Calculations on Pd replacing Ti in tetragonal O₃SrTi [#140] (total spin moment of 1 μB in the -1 charge state and 2 μB in the -2 charge state) with HISS (remark: the carrier changes its orbital on the way; depends on the cell's size; may include a distortion of the host itself; such barriers missed their lab check, and real ones can be far lower) yield an Eb,n (classical, CC diagram, q = -1 before capture) of 0.00 eV, a ΔEb for e⁻ capture (Marcus), initial charge state -1 of 0.00 eV and a Marcus hole-capture barrier, q = -2 of 0.26 eV.